First-principles data

| compound | space group | case | theory | remark | result |
|---|---|---|---|---|---|
| nickel–zirconium neutral-atom pair in isolation | - | lowest electronic state found | scalar-relativistic r2SCAN | - | energy of the next electron configuration found above the lowest (1.1 Å apart) 0.23 eV; energy of the next electron configuration found above the lowest (1.2 Å apart) 0.07 eV; energy of the next electron configuration found above the lowest (1.3 Å apart) 0.02 eV; energy of the next electron configuration found above the lowest (1.4 Å apart) 0.02 eV; energy of the next electron configuration found above the lowest (1.5 Å apart) 0.08 eV; energy of the next electron configuration found above the lowest (1.6 Å apart) 0.19 eV |
| trigonal Ni2Al3 | P-3m1 | F substituting for Al in an off-center position, the 1a Al site | r²SCAN | not checked against measurements | formation energy relative to that of F's most stable site (extreme Ni-rich limit, where a native defect costs no energy) 2.62 eV; formation energy relative to that of F's most stable site (extreme Al-rich limit, where a native defect costs no energy) 4.26 eV; formation energy relative to that of F's most stable site (chemical potentials midway between their two extremes) 3.44 eV |
| monoclinic (P21/c) HfO2 where Y and Ti occupy 12.5% and 6.25% of the cation sites and compensating vacancies occupy 3.12% of the O sites | - | stress-free, one quasi-random Hf26Y4Ti2O62 cell | r2SCAN+rVV10 | - | monoclinic angle 99.3 degrees; volume per cation site 34.67 Å³ |
| CH3C(C)CH2 adsorbed on the Al-terminated Al3Ti(110) surface | - | - | optB88-vdW//rev-vdW-DF2 | the same calculation in rev-vdW-DF2 missed its lab check | formation energy (against CH4(g) and H2(g)) 3.70 eV |
| α-cristobalite SiO2(101) slab with single (Q3) silanols at a coverage of 4.9 nm⁻² | - | C atom (in C4H12NOSi; bonded to 3 H and N; one of 2 alike) of the adsorbed product of the step O-SiMe2(NMe2)* + N2O → O-SiMe(NMe2)(OMe)* + N2 (earlier: SiMe2(NMe2)2 binds at O-H and loses NMe2 as HNMe2), coverage 0.61 per nm² | r2SCAN ΔSCF on r2SCAN+rVV10 geometries | not checked against measurements; the product may have lower forms | core-level C 1s binding-energy shift (relative to C bonded to 3 H and N in gaseous SiMe2(NMe2)2) 0.36 eV; initial-state part of the C 1s shift (relative to C bonded to 3 H and N in gaseous SiMe2(NMe2)2) 0.91 eV; final-state (screening) part of the C 1s shift (relative to C bonded to 3 H and N in gaseous SiMe2(NMe2)2) -0.55 eV |
| a shorted capacitor of wurtzite AlN (0001) between Mo(110) electrodes | - | 6 cation planes thick, bcc Mo strained to fit the film, abrupt single-domain model, at the interface that the polarization points away from | r2SCAN+rVV10 | not checked against measurements | distance from the film's outermost cations to the electrode's first plane 2.62 Å; buckling of the electrode's first plane 0.03 Å; Bader charge of the nearer half of the electrode 4.26 e/nm²; mean Bader charge of the film's outermost N -2.16 e; greatest height of the film's N beyond its outermost cations 0.73 Å |
| GaAs | - | C(Ga) center, charge +1, no free-carrier scattering, 1e20 defects/cm³ | HSE06 (partly with r2SCAN force constants) + T-matrix and Boltzmann transport | the same calculation in r2SCAN missed its lab check on dopants that give free carriers | mean phonon-defect scattering rate from the mass change alone (0.5 THz) 0.0070 ns⁻¹; mean phonon-defect scattering rate from the mass change alone (1 THz) 0.12 ns⁻¹; mean phonon-defect scattering rate from the mass change alone (1.5 THz) 0.73 ns⁻¹; mean phonon-defect scattering rate from the mass change alone (2 THz) 4.0 ns⁻¹; mean phonon-defect scattering rate from the mass change alone (3 THz) 35 ns⁻¹; mean phonon-defect scattering rate from the mass change alone (4 THz) 13 ns⁻¹ |
| CoO(CH2CHCH2) on Co(0001) | - | - | rev-vdW-DF2 | - | shortest bond from adsorbate Co to surface Co 2.29 Å; shortest bond from adsorbate C to surface Co 2.13 Å; shortest bond from adsorbate O to surface Co 1.92 Å; longest Co-C bond length within the adsorbate 2.19 Å; longest C-C bond length within the adsorbate 1.48 Å; Co-O bond length within the adsorbate 1.86 Å |